When K$_{2}$BiRuO$_{6}$ (Fm-3m) is calculated with SCAN (remark: doubtful: it includes the strain energy of another functional's geometry), the formation energy is -1.25 eV/atom.
We ran rev-vdW-DF2 on YWN$_{3}$ (Pm) and found that its formation energy is -1.21 eV/atom.